Calculated properties

Calculations on (cyclopentadienyl)tris(dimethylamido)hafnium adsorbed on a full inhibitor layer of 3-hexyne (bound by hexyne + H* → C6H11*; 2.5 per nm²) on a-HfO2 with a surface OH coverage of 6.7 per nm² (10 Pa gas pressure, 1.19 nm² cell) with transition-state theory on optB88-vdW//r²SCAN+rVV10 (remark: not checked against measurements; one patch of a glass that a learned potential made; with estimated vibrations) yield a log10 of the equilibrium fractional coverage of the molecular (non-dissociated) precursor state at 250 °C, ignoring its reactions of -6.3.